Computed values

crystal  space group  functional  result
Y5Ag3  P4/mmm  r2SCAN meta-GGA  average volume of yttrium atoms by Bader partitioning 21.9 Å^3; average volume of silver atoms by Bader partitioning 32.3 Å^3
ScMg2Ag  I4/mmm  r2SCAN meta-GGA  average volume of scandium atoms by Bader partitioning 14.8 Å^3; average volume of magnesium atoms by Bader partitioning 15.9 Å^3; average volume of silver atoms by Bader partitioning 36.2 Å^3